NbZn2Ga in P4/mmm, no. 123 by DFT (PBEsol) → electronic DOS in a window of about ±0.2 eV centered on the Fermi energy 0.214 states/eV per atom, average Fermi velocity 7.479 10⁵ m/s, shear modulus (VRH average) 88.79 GPa, polycrystalline Young's modulus (Hill) 220.6 GPa, elastic tensor component C11 251.1 GPa, elastic tensor component C12 95.57 GPa
RbSrMg4 in F-43m by WC (remark: doubtful) → electronic DOS in a window of about ±0.2 eV centered on the Fermi energy 0.793 states/eV per atom